Simulation summary

* AgMgInSe3 (Cm, No. 8): HSE06 hole Fermi surface complexity factor (HSE06) 5.4, HSE06 hole effective mass along the lightest direction 0.28 m0, largest principal hole effective mass (HSE06) 26.67 m0, HSE06 minimum direct VB1–VB2 splitting near the VBM 0.40 eV, assured valence-band Fermi surface complexity factor N_v*K* from HSE06 4.0, assured valence-band density of states effective mass at the HSE06 level 1.86 m0
* MgSc2O4 (Imma, No. 74): r²SCAN+rVV10 volume 11.7 Å^3/atom
* barium metatantalate (BaTa2O6) (Pbam, No. 55): r2SCAN formation enthalpy -3.28 eV per atom
* CaV2O5 (Pmmn, No. 59): Boltzmann equation in the hybrid HSE06 off-diagonal share of the phonon thermal conductivity at 300 K calculated with HSE06 5.74 %, mode-averaged phonon linewidth normalized by frequency at 300 K with the HSE06 hybrid functional 1.8 %